First-principles data

With DFT-HSE06, we obtain for chalcopyrite ZnSiAs2 a mean atomic volume of 22 Å³ per atom. Calculations on Yb2OsIr (space group Fm-3m, cubic) with r²SCAN+rVV10 yield a mean atomic volume of 18 Å³ per atom.